DFT results

| crystal | system | theory | remark | E<sub>bind</sub>(2 F) referenced to free atoms, positive for binding, q = 0 for both initial and final states [eV] |
|---|---|---|---|---|
| missing O atom with 2 F atoms added, near the boundary of amorphous Al<sub>2</sub>O<sub>3</sub> on amorphous InGaZnO<sub>4</sub> | 0.6 Å into the amorphous Al2O3 from interface 1 | HISS | one site in one model; includes a wider rearrangement of the stack; not checked against measurements | 12.53 |